Computed values

crystal	case	method	remark	result
the reaction Ir(C2H4)2(acac)* → Ir(C2H4)(acac)* + C2H4* on Ir(211) precovered with 7.7 O per nm²	1.82 nm² cell, acac: acetylacetonate	r2SCAN+rVV10//rev-vdW-DF2	the same calculation in rev-vdW-DF2 missed its lab check on clean surfaces' barriers; DFT didn't follow the whole path	energy barrier for the surface reaction from the adsorbed initial state 0.87 eV; TS energy vs. gas-phase reactant -1.85 eV
reaction Rh(cod)(Cp)* → Rh(cyclo[CH2CH2CHCHCH2CHCHCH])(Cp)* + H* on Rh(211) precovered with 7.9 O per nm²	1.78 nm² cell, cod: 1,5-cyclooctadiene	optB88-vdW//rev-vdW-DF2	the same calculation in rev-vdW-DF2 missed its lab check on clean surfaces' barriers; the surface itself rearranges; the layer rearranges into a higher form than its reference, and a lower one may exist; an adsorbate's ring lies on the surface, and has nearly left its metal; the barrier may be too high, as the path starts above the reactants' lowest state	energy barrier for the surface reaction from the adsorbed initial state 1.01 eV